ZrTi3Si4 (Pm, #6) was studied in SevenNet-l3i5 (machine-learned potential), where its ΔE relative to the P21/m configuration equals -0.254 meV per atom.
Within MACE-MPA-0 (machine-learned potential), HfZr2N3 (C2/m) is found to have a ΔE relative to the P21/m configuration of 1.336 meV per atom.